We ran LAK on F interstitial in a stack of amorphous HfO$_2$ between two Ti$_3$AlC(001) electrodes (1.7 Å from the outermost atomic plane of the electrode at interface 1, 7.2×10¹³ cm⁻²) (remark: one site in one model) and found that its electron transfer to the electrode from the defect (QTAIM/Bader), number of electrons is -0.34 and its Q$_{Bader}$(F) is -0.83 e.